Q: What does r²SCAN give for an extra Rh atom in amorphous ZrSiO4 (charge +1, mean over cells) (remark: not checked against measurements; a learned potential made the glass)?
A: The energy barrier to migrate 10 Å from the most stable site is 1.89 eV.

Task: estimate the ωB97X-D3(BJ) result for gaseous Ge(Me-amd)2 (name: bis(N,N'-dimethylacetamidinato)germanium).
Answer: Hirshfeld partial charge on germanium 0.21 e and Hirshfeld charge on each N,N'-dimethylacetamidinato ligand -0.10 e

Q: What does DLPNO-CCSD(T)/CBS//B3LYP-D4 plus ωB97M-V/SMD solvation give for the aqueous conversion of SiF$_{3}$(Ge(SiH$_{3}$)$_{3}$) + H$_{2}$O$_{2}$ into SiF$_{3}$(OGe(SiH$_{3}$)$_{3}$) + H$_{2}$O (undissociated molecules at 1 mol/L in pure water, no explicit solvent) (remark: checked against only a few measurements)?
A: The reaction Gibbs energy Δ$_{r}$G at 25 °C is -451.2 kJ/mol.

Task: estimate the r2SCAN on HSE06 geometries result for the Li$_{\mathrm{Ga}}$-Fe$_{\mathrm{Ga}}$ complex in β-gallium oxide in C2/m (charge +1, spin 3, on the Ga site with 4 O at a mean 1.84 Å and the Ga site with 6 O at a mean 2.00 Å, about C1 symmetry, nucleus: O with 2 Ga at 1.82 to 1.96 Å and 1 Fe at 1.97 Å, 1.97 Å from the atom with the most spin) (remark: in a test radical the isotropic part was over 25% off the all-electron value).
Answer: a$_{iso}$(¹⁷O) -14.3 MHz and ¹⁷O dipolar hyperfine coupling T (A∥ = a$_{iso}$ + 2T) -1.93 MHz

Q: What does HSE06 give for the H$_{\mathrm{i}}$-Ta$_{\mathrm{Hf}}$ complex in monoclinic hafnium oxide (net spin 0 μB at charge 0 and 1 μB at charge -1) (remark: the host also self-traps holes; such values missed their lab check)?
A: The spectral width of the emission at T = 0 K (h⁺ capture, initial q = -1) is 0.52 eV.

Task: estimate the GGA-PBEsol result for perovskite SrHfO3 with 1 In for Hf and 1 F for O in 8 formula units (lowest arrangement found, stress-free, space group P1, pseudocubic axes a ≤ b ≤ c) (remark: not checked against measurements; includes local shifts around the defects).
Answer: mean Hf polar displacement ⟨u$_{a}$⟩ 0.001 Å, mean Hf polar displacement along the b axis 0.005 Å, c component of the average Hf polar displacement 0.017 Å and ionic polarization calculated from formal charges 1.4 μC/cm2

Q: What does DD-PBE0 on HSE06 geometries give for the V$_{\mathrm{Ga}}$-As$_{\mathrm{Ga}}$ complex in gallium arsenide (charge 0, spin 1/2, about C1 symmetry, nucleus: As with 4 Ga at 2.45 to 2.48 Å, 4.05 Å from the atom with the most spin) (remark: probably depends on the cell's size; the isotropic part lacks core polarization)?
A: The isotropic part of the ⁷⁵As hyperfine interaction is 15.5 MHz and the b(⁷⁵As) (anisotropic hf term, A∥ = a + 2b) is 19.0 MHz.

Q: What does G0W0@ωB97X-D3(BJ)//ωB97X-D3(BJ) give for gaseous Bi(OH)2 (name: dihydroxobismuth) (remark: not checked against measurements)?
A: The negative of the energy of occupied level 1 relative to vacuum, counted from the highest, degenerate levels grouped is 7.9 eV, the negative of the energy of occupied level 2 relative to vacuum, counted from the highest, degenerate levels grouped is 10.8 eV, the negative of the energy of occupied level 3 relative to vacuum, counted from the highest, degenerate levels grouped is 11.1 eV, the negative of the energy of occupied level 4 relative to vacuum, counted from the highest, degenerate levels grouped is 12.1 eV, the negative of the energy of occupied level 5 relative to vacuum, counted from the highest, degenerate levels grouped is 12.3 eV and the negative of the energy of occupied level 6 relative to vacuum, counted from the highest, degenerate levels grouped is 14.4 eV.

Q: What does B3LYP-D4/C-PCM give for the first transition state (TS1) along the pathway by which H$_{3}$PO$_{4}$ breaks the Si–O bond of Si(OH)F$_{2}$-OSiH$_{3}$ (a cluster representing SiO$_{2}$) in water (no further explicit waters, etchant at 1 mol/L, associative path; at this point: Si-O forms)?
A: The Si–O(leaving group) distance is 1.612 Å, the magnitude of the imaginary wavenumber is 135 cm-1, the length of the forming Si–O bond is 2.214 Å and the angle between the incoming and leaving groups at the reaction center is 83 deg.

Q: What does PBEsol on r2SCAN geometries give for Mn$_{\mathrm{Si}}$ in palladium silicide in P$\bar{6}$2m (the lowest of the inequivalent sites) (remark: not checked against measurements)?
A: The Mn impurity formation energy, referenced to bulk Mn and bulk Si is 2.09 eV.

Task: estimate the r²SCAN result for Mg on Ga's site next to a vacancy of N in wurtzite GaN in P63mc (net spin 0 μB at charge +2 and 1 μB at charge +1) (remark: one charge is never the lowest (negative U); such values missed their lab check).
Answer: energy released on relaxing charge state +2 from the equilibrium geometry of charge state +1 to its own 0.74 eV, Huang–Rhys S of the final charge state +2 after a vertical transition at the geometry of charge state +1 32, effective vibrational quantum ħΩ at charge +2 along the generalized coordinate Q between charge states +2 and +1 20 meV, energy released on relaxing charge state +1 from the equilibrium geometry of charge state +2 to its own 0.91 eV, Huang–Rhys S of the final charge state +1 after a vertical transition at the geometry of charge state +2 36 and effective vibrational quantum ħΩ at charge +1 along the generalized coordinate Q between charge states +2 and +1 22 meV

Task: estimate the PBEsol on HSE06 geometries result for the Sc$_{\mathrm{Zr}}$-Cl$_{\mathrm{O}}$ complex in baddeleyite (zirconia) (charge -1, spin 1/2, on the O site with 3 Zr at a mean 2.09 Å, about C1 symmetry, nucleus: Zr with 6 O at 2.11 to 2.28 Å and 1 Cl at 2.44 Å, with the most spin) (remark: hardly checked against measurements for such a metal; the orbital term is left out, and may be large; the isotropic part lacks core polarization).
Answer: Zr-91 spin-dipolar hyperfine constant A$_{dip}$ (A∥ = A$_{iso}$ + 2A_dip) -8.83 MHz

Q: What does ωB97M-V/SMD//B3LYP-D4 give for cleavage of the Ti–N bond in TiF$_{3}$-NH$_{2}$ by HO$_{2}$⁻ in aqueous solution, the O-O bond of the attacking HO$_{2}$⁻ staying whole, TiF$_{3}$-NH$_{2}$ modelling oxidized Ti nitride surfaces (3 further explicit waters, etchant at 1 mol/L, a path on which the metal first binds the new group) (remark: this method missed its lab check; the metal has fewer neighbors than in many solids, so may react far more easily than its film; the metal may hold too few waters; ωB97M-V's barriers on metals are below measured ones)?
A: The ΔG‡ component at 25 °C from the electronic energy in vacuum is 21.1 kJ/mol, the implicit solvation term in ΔG‡ (25 °C) is 21.0 kJ/mol, the ΔZPE‡ at 25 °C is -4.6 kJ/mol, the thermal enthalpy correction to ΔG‡ (excluding ZPE) at 25 °C is -0.9 kJ/mol and the entropy correction (-TΔS) to the Gibbs activation energy at 25 °C is 1.8 kJ/mol.

Q: What does r²SCAN give for a Zn atom (bonded to 4 O; 3.64 Å from the defect) at an O vacancy (charge 0; the missing O was bonded to 2 Ga and 1 Zn; nearest metals Ga at 1.2 Å, Ga at 1.7 Å, Zn at 2.7 Å, Ga at 3.1 Å and Zn at 3.3 Å) in amorphous Ga-Zn oxide (Ga:Zn = 1:1) (remark: such values missed their lab check; a learned potential made the glass)?
A: The C_Q (e²qQ/h) of ⁶⁷Zn is 24.2 MHz and the η (EFG) is 0.68.

Task: estimate the rev-vdW-DF2 with spin-orbit coupling result for a bilayer van der Waals heterostructure of MgCl$_{2}$ on ZrS$_{2}$ in the antiparallel AbC AcB configuration (sites lettered from the bottom, anions in capitals, strained to a common lattice) (remark: not checked against measurements).
Answer: valence band maximum at the Γ point with respect to the top-surface vacuum level -6.447 eV, VBM weight on layer 1 from the bottom 100 %, VBM weight on layer 2 from the bottom 0.00 %, energy of the conduction band bottom at M with the top-side vacuum level set to zero -5.407 eV, layer-projected weight of the conduction band minimum (CBM) on layer 1 from the bottom 100 % and layer-projected weight of the conduction band minimum (CBM) on layer 2 from the bottom 0.00 %

Task: estimate the PBE0-D4//rev-vdW-DF2 result for solid Lu(C10H10F7O2)3(bipy) (C10H10F7O2 has SMILES CC(C)(C)C(=O)C=C([O-])C(F)(F)C(F)(F)C(F)(F)F) (molecular crystal, space group P21/c, 4 formula units per primitive cell, hypothetical packing copied from the Dy analogue) (remark: the same calculation in rev-vdW-DF2 missed its lab check on differences between like compounds).
Answer: static sublimation energy without vibrational contributions 159.4 kJ/mol, enthalpy of sublimation at 298 K, estimated as the static sublimation energy minus 2RT 154.4 kJ/mol and dispersion component (D4) of the static energy of sublimation 186.9 kJ/mol

Q: What does DD-PBE0 give for interstitial Cl in a-InGaZnO$_{4}$ at a reduced density of 4.75 g/cm³ (at a site where it rests at charge -1 as a chloride ion, with Cl bonded to Zn at 2.42 Å, In at 2.66 Å, Fermi level at the conduction band minimum, against ½Cl2) (remark: a learned potential made the glass; not checked against measurements; one site in one model; includes a lasting rearrangement of the glass)?
A: The formation energy of the defect in the -1 charge state is -2.36 eV.

Q: What does r2SCAN with a full core hole give for an O atom (of a hydroxyl; neighbours Ga at 1.86 Å (which has 4 O), Ga at 2.04 Å (5 O); H at 1.007 Å; 1.01 Å from the defect) at interstitial H (charge +1; as a hydroxyl; nearest metals Ga at 2.3 Å, Ga at 2.5 Å, Zn at 2.6 Å, Ga at 2.6 Å and Zn at 3.1 Å) in amorphous Ga-Zn oxide (Ga:Zn = 5:1) (1 eV broadening, energy scale calibrated to ZnO's measured peak) (remark: not checked against measurements; a learned potential made the glass)?
A: The O K-edge XAS peak cross-section (1st of 4 peaks) is 1.09 Mb, the oxygen K-edge photoabsorption cross section at peak 2 of 4 is 0.57 Mb, the σ$_{abs}$ at the 3rd of 4 O K-edge peaks is 1.41 Mb and the σ$_{peak}$ (O K-edge, peak 4 of 4) is 0.61 Mb.

Task: estimate the LAK ΔSCF on r2SCAN geometries result for a Ga atom (neighbours O at 1.80, 1.81 and 1.86 Å; H at 1.61 Å; nearest metal Ga at 3.04 Å; 1.61 Å from the defect) at an O vacancy holding one H (charge +1; as H on metal; the missing O was bonded to 3 Ga; nearest metals Ga at 1.7 Å, Ga at 2.1 Å, Ga at 3.0 Å, Ga at 3.0 Å and Zn at 3.1 Å) in amorphous GaZnO_x (Ga/Zn = 2/1) (remark: not checked against measurements; a learned potential made the glass; without the cell's charged background, about 0.2 eV higher per unit of positive charge).
Answer: Ga 2p core-level binding energy shift relative to the Ga average in the defect-free film 0.18 eV

Q: What does DD-r2SCAN give for the V$_{\mathrm{O}}$-Cu$_{\mathrm{Zn}}$ complex in zinc oxide (net spin 0 μB at charge +1 and 1 μB at charge 0) (remark: a lower electronic state was found; one charge is never the lowest (negative U); one vibration describes it poorly; such values missed their lab check)?
A: The Huang–Rhys S of the final charge state +1 after a vertical transition at the geometry of charge state 0 is 180, the effective vibrational quantum ħΩ at charge +1 along the generalized coordinate Q between charge states +1 and 0 is 13 meV and the effective vibrational quantum ħΩ at charge 0 along the generalized coordinate Q between charge states +1 and 0 is 20 meV.

Task: estimate the r2SCAN with HSE06 band edges result for Pd$_{\mathrm{Al}}$ in magnesium aluminate spinel in Fd$\bar{3}$m (remark: such peaks were too low in GaN).
Answer: luminescence band maximum for radiative capture of a hole by the defect with charge -1 2.72 eV

Q: What does binary-encounter-Bethe (BEB) theory on G0W0 levels//ωB97X-D3(BJ) give for gaseous TaCl4(OAc) (name: (acetato)tetrachlorotantalum) (remark: not checked against measurements)?
A: The total ionization cross section at an incident electron energy of 100 eV is 24.4 Å², the total ionization cross section at an incident electron energy of 200 eV is 19.5 Å², the total ionization cross section at an incident electron energy of 500 eV is 11.5 Å² and the total ionization cross section at an incident electron energy of 1000 eV is 6.96 Å².

Q: What does r2SCAN ΔSCF on r2SCAN+rVV10 geometries give for a C atom (in C5H7O2; bonded to O and 2 C; one of 2 alike) of reacted acetylacetone (enol) (split into C5H7O2 (on Ti) and H (on O)) on TiO$_{2}$(110) (rutile, clean surface) (coverage 0.87 per nm²) (remark: other products may be lower)?
A: The binding energy E$_{b}$ of the carbon 1s level with respect to the vacuum level of the surface without adsorbates (calibrated to one measured line) is 292.89 eV.

Task: estimate the r2SCAN with half a core hole result for an O atom (neighbours Ga at 1.85 Å (which has 4 O), Zn at 1.93 Å (5 O), Zn at 1.93 Å (4 O)) in amorphous indium gallium zinc oxide with an atomic ratio of In:Ga:Zn = 1:1:4 (defect-free, quenched sample 5, 1 eV broadening, energy scale calibrated to ZnO's measured peak) (remark: such values missed their lab check; a learned potential made the glass).
Answer: X-ray absorption onset E$_{onset}$ at the O K edge (0.25 Mb criterion) 532.34 eV, O K-edge XAS centroid (528–548 eV) 538.75 eV, O K-edge XAS peak position (1st of 4 peaks) 535.3 eV, position of the 2nd of 4 oxygen K-edge absorption peaks 537.0 eV, O K-edge XANES peak position (peak 3 of 4) 539.8 eV and position of the 4th of 4 absorption peaks at the O K edge 545.0 eV